r2SCAN+D3(BJ)-ATM run on Sc3CF3 [R-3], sheet, 2 layers finished: work function = 3.2 eV
HSE12 run on CaLa2Ru [C2/m], (100) surface, 12.6 Å film finished: work function = 2.7 eV